Simulation summary

formula  functional  remark  log10 of the high-pressure rate constant in s⁻¹ (200 °C)  log10 of the high-pressure rate constant in s⁻¹ (300 °C)  log10 of the high-pressure rate constant in s⁻¹ (400 °C)
the gas-phase reaction GaMe2(NHMe) → GaHMe2 + HN=CH2  transition-state theory on PBE0-D3(BJ)  not checked against measurements; the saddle lies below the separated products  -5.3  -2.1  0.1
gas-phase reaction BH2(SMe) → BH + MeSH  transition-state theory on PBE0-D3(BJ)  not checked against measurements; the saddle lies below the separated products  -35.2  -26.0  -19.5
gas-phase reaction WHF5 → WF4 + HF  transition-state theory on PBE0-D3(BJ)  not checked against measurements  -2.4  0.5  2.5
gas-phase reaction InMe2(NiPr2) → InMe2(NHiPr) + propene  transition-state theory on r2SCAN-D4//PBE0-D3(BJ)  not checked against measurements  -15.1  -10.1  -6.5
gas-phase reaction Bi(vinyl)3 → BiH(vinyl)2 + C2H2  transition-state theory on ωB97M(2)//PBE0-D3(BJ)  not checked against measurements; a lower saddle may have been missed  -17.5  -11.8  -7.9
the gas-phase reaction Li(NEtMe) → LiH + MeN=CHMe  transition-state theory on r2SCAN-D4//PBE0-D3(BJ)  not checked against measurements; the saddle lies below the separated products  2.3  4.9  6.8
the gas-phase reaction ZnH(iBu) → ZnH2 + Me2C=CH2  transition-state theory on r2SCAN-D4//PBE0-D3(BJ)  not checked against measurements  -3.8  -0.8  1.3
gas-phase reaction SbH2Me → SbH + CH4  transition-state theory on r2SCAN-D4//PBE0-D3(BJ)  not checked against measurements; the products need a change of spin  -6.2  -2.8  -0.3
the gas-phase reaction P(iBu)3 → PH(iBu)2 + Me2C=CH2  transition-state theory on ωB97M(2)//PBE0-D3(BJ)  not checked against measurements  -21.3  -15.1  -10.8
gas-phase reaction InH2(nPr) → InH + C3H8  transition-state theory on r2SCAN-D4//PBE0-D3(BJ)  not checked against measurements  -7.7  -4.1  -1.5
gas-phase reaction BMe2(O2CH) → BHMe2 + CO2  transition-state theory on PBE0-D3(BJ)  not checked against measurements  -1.1  1.5  3.4
gas-phase reaction W(NMe2)5 → WH(NMe2)4 + MeN=CH2  transition-state theory on ωB97M(2)//PBE0-D3(BJ)  not checked against measurements; the saddle lies below the separated products  -0.8  1.7  3.5
the gas-phase reaction Ge(NMe2)4 → GeH(NMe2)3 + MeN=CH2  transition-state theory on r2SCAN-D4//PBE0-D3(BJ)  not checked against measurements  -17.6  -12.1  -8.2
gas-phase reaction SnEt4 → SnHEt3 + C2H4  transition-state theory on CCSD(T)//PBE0-D3(BJ)  not checked against measurements  -22.2  -15.9  -11.4
gas-phase reaction SeHCl → Se + HCl  transition-state theory on PBE0-D3(BJ)//ωB97M-V  not checked against measurements; the products need a change of spin  -8.5  -4.7  -2.0
gas-phase reaction Si(OMe)3(OEt) → Si(OH)(OMe)3 + C2H4  transition-state theory on ωB97M-V//PBE0-D3(BJ)  not checked against measurements  -15.6  -10.5  -6.9